Hf<sub>2</sub>ZrSe<sub>6</sub> (C2/m), two-dimensional crystal, 1 layer / PBE0@PBE / ionization potential: 6.24 eV
Mo (Im-3m), (111) surface, 5.5 Å film / PBE / E<sub>surf</sub>: 3.07 J m-2; vs observed: Mo (Im-3m): mean surface energy = 2.6 J/m²
NbMoAl<sub>10</sub> (P312) / PBE (remark: doubtful) / electronic DOS in a window of about ±0.4 eV centered on the Fermi energy: 0.315 states/eV per atom
TaRhCo<sub>2</sub> (P4/mmm), V<sub>Rh</sub><sup>0</sup> defect, 32-atom cell, from the pure elements / AM05 (remark: doubtful: it includes the strain energy of another functional's geometry) / defect formation enthalpy ΔH<sub>f</sub>: 3.22 eV
SnSiO4 (Pmn21), (100) surface, 7.5 Å film / PBE (remark: doubtful: the cell's symmetry or starting geometry may have kept it from a lower structure) / E<sub>surf</sub>: 1.34 J m-2
ordered Cu<sub>2</sub>Sb<sub>0.5</sub>As<sub>0.5</sub> (P4mm) / PBEsol / electronic DOS in a window of about ±0.4 eV centered on the Fermi energy: 0.293 states/eV per atom
2H-WSe<sub>2</sub> (P6<sub>3</sub>/mmc), F<sub>i</sub><sup>0</sup> defect, under +2.4% of biaxial strain in the (0001) plane, 24-atom cell, Se-rich / optB88-vdW (remark: doubtful: it includes the strain energy of another functional's geometry) / defect formation enthalpy ΔH<sub>f</sub>: 0.06 eV
Hf<sub>3</sub>CN<sub>2</sub> (P-3m1) / r2SCAN / electronic DOS in a window of about ±0.4 eV centered on the Fermi energy: 0.266 states/eV per atom
ordered Cd<sub>0.5</sub>Hg<sub>0.5</sub>Te (11-20) surface (P3m1), 9.2 Å film / r2SCAN (remark: doubtful: it includes the strain energy of another functional's geometry) / E<sub>surf</sub>: 0.17 J m-2
PtSn4-type IrSn<sub>4</sub> (110) surface, 11.3 Å film / PBE / E<sub>surf</sub>: 0.70 J m-2
wurtzite InN (11-20) surface (P6<sub>3</sub>mc), 5.4 Å film / HSEsol / theoretical E<sub>gap</sub>: 1.16 eV; vs observed: bulk InN (P63mc): band gap = 0.7 eV (approximate)
In3NPAs (P3m1) / PBE (remark: doubtful: it includes the strain energy of another functional's geometry) / ΔH<sub>f</sub>: 0.01 eV/atom
Ru<sub>2</sub>Pt (R32), Cu<sub>Ru</sub> defect (next to 6 Pt and 6 Ru), 1 in 16 / r2SCAN / substitutional energy: 0.38 eV
PtAsCu<sub>6</sub> (Fm-3m), Pd<sub>Pt</sub> defect, 1 in 4 / r2SCAN / electronic DOS in a window of about ±0.4 eV centered on the Fermi energy: 0.318 states/eV per atom
D022 TiAl<sub>3</sub> (100) surface (I4/mmm), 5.7 Å film / LDA / theoretical E<sub>gap</sub>: 0.00 eV; vs observed: bulk TiAl3 (phase not stated): band gap = 0 eV (metallic, no gap)
Ta<sub>3</sub>CN<sub>2</sub> (010) surface (Amm2), 9.2 Å film / PBE / E<sub>surf</sub>: 3.06 J m-2
fluorite-type CoSi<sub>2</sub> / r2SCAN / electronic DOS in a window of about ±0.2 eV centered on the Fermi energy: 0.322 states/eV per atom / mean Fermi speed: 7.852 10⁵ m/s
Cs<sub>2</sub>HgGeCl<sub>6</sub> (Amm2), V<sub>Cl</sub><sup>0</sup> defect (next to 1 Ge and 1 Hg), 30-atom cell / PBE+D3(BJ) / electronic DOS in a window of about ±0.4 eV centered on the Fermi energy: 0.055 states/eV per atom
TaTiO<sub>4</sub> (010) surface (Cmmm), 13.6 Å film / PBE / magnetization M: 0.12 μB per atom
BaI<sub>2</sub> (P-62m), Te<sub>I</sub> defect (11-fold site), 8.33% Te / PBEsol / lattice constant a: 9.133 angstrom / c-axis length: 5.011 angstrom / average distance from the impurity site to the 11 nearest atoms: 3.931 angstrom / relative change in volume per atom: -0.304 %
NiPdGe2 (Pmn21), (100) surface, 5.3 Å film / r2SCAN / E<sub>surf</sub>: 1.26 J m-2
zinc-blende AlP (F-43m), (110) surface, 11.6 Å film / PBE (remark: doubtful: it includes the strain energy of another functional's geometry) / E<sub>surf</sub>: 0.90 J m-2
Tl<sub>8</sub>C<sub>4</sub>Te<sub>2</sub>SeS (R3m) / PBEsol / density ρ: 8.517 g/cm3 / nearest-neighbor distance averaged over all atoms: 2.402 angstrom / lattice constant a: 4.021 angstrom / c-axis length: 85.59 angstrom / avg. distance from Se to its 4 NNs: 2.781 angstrom / avg. distance from S to its 4 NNs: 2.689 angstrom
ferroelectric LiTaO<sub>3</sub>, O<sub>i</sub><sup>0</sup> defect, 40-atom cell, from the pure elements / PBE / defect formation enthalpy ΔH<sub>f</sub>: 1.81 eV
wurtzite AlN (10-10) surface, 5.4 Å film / HSE06@PBE / ionization potential: 6.55 eV; vs observed: AlN (P63mc): ionisation energy = 9.5 eV (air-exposed epitaxial film, unchanged after sputter and anneal, synchrotron ARUPS)
MoWO6 (P4mm) / WC / theoretical E<sub>LUMO</sub> − E<sub>HOMO</sub>: 0.166 eV
Al<sub>7</sub>GaP<sub>4</sub>As<sub>4</sub> (Pmm2), V<sub>P</sub><sup>0</sup> defect (next to 3 Al and 1 Ga), 32-atom cell / LDA (remark: doubtful) / cell spin magnetic moment: 0.309 Bohr magnetons / largest local magnetic moment (spin contribution): 0.065 Bohr magnetons
Na<sub>2</sub>Li<sub>4</sub>CdCl<sub>8</sub> (I4/mmm) / PBE (remark: doubtful) / reciprocal of the direction-averaged inverse hole effective mass: 1.794 mₑ
LiTlGe (P6<sub>3</sub>mc) / PBEsol / lowest zone-center optical phonon frequency (negative if imaginary): 37.56 1/cm
InGa2AlO6 (R3) / LDA / lattice constant a: 5.016 angstrom / c-axis length: 13.43 angstrom / density ρ: 6.420 g/cm3 / nearest-neighbor distance averaged over all atoms: 1.912 angstrom / avg. distance from Ga to its 6 NNs: 1.993 angstrom
TiSn<sub>2</sub>SiO<sub>8</sub> (P3m1) / r2SCAN / average volume per atom: 24.2 Å3/atom
GeTe (001) surface (Pnma), 4.3 Å film / LDA (remark: doubtful: the k-points may have missed a band edge, or a crossing of bands) / ionization potential: 4.80 eV